Calculated properties

When interstitial H in amorphous SnO2 (156-atom sample no. 5) is calculated with HSE06 (remark: a learned potential made the glass; the activation energy is too high, to judge by measurements on In-Ga-Zn oxides), the effective long-range hopping barrier with the deepest site as energy zero, charge +1 is 1.13 eV.
We ran PBEsol on HSE06 geometries on a nitrogen–nitrogen defect pair (N_O–N_O) in polar orthorhombic HfO2 in Pca21 (charge -1, spin 1/2, on the O site with 3 Hf at a mean 2.10 Å and the O site with 4 Hf at a mean 2.18 Å, about C1 symmetry, nucleus: O with 4 Hf at 2.12 to 2.26 Å, 2.8 Å from the atom with the most spin) (remark: this charge is never the stable one; the electron may be partly the host's own) and found that its a_iso(¹⁷O) is -6.91 MHz, its ¹⁷O dipolar hyperfine coupling T (A∥ = a_iso + 2T) is -4.73 MHz, its CQ(¹⁷O) is -1.11 MHz and its Voronoi spin population of the atom is 0.030 electrons.
When dissolved Pt in TiB2 in P6/mmm (chemical potentials bounded by the elemental phases or spontaneous vacancy formation, competing compounds not considered) is calculated with RPBE on r2SCAN geometries (remark: not checked against measurements; may not be converged with the cell's size; this route is in doubt), the equilibrium interstitial diffusion activation energy Q in the Ti-rich limit, measured from its lowest-energy site is 7.80 eV and the equilibrium interstitial diffusion activation energy Q in the B-rich limit, measured from its lowest-energy site is 9.02 eV.
We ran HSE06 on r2SCAN+rVV10 geometries on layered hexagonal ZnO (layers constrained to be planar) doped with 8.33% Li on the cation sublattice and charge-compensated by 4.17% vacancies on the O sublattice (unstressed, disorder represented by a single Zn44Li4O46 quasirandom cell) (remark: not checked against measurements) and found that its total energy difference with respect to the wurtzite phase is 102.8 meV per formula unit.